With r2SCAN, we obtain for tetragonal La$_{4}$Sn$_{2}$As (I-42d) a magnetization M of 0.1 μB/atom.
Calculations on cubic CrNiRuAl (F-43m) with r2SCAN yield a magnetization M of 0.8 μB/atom.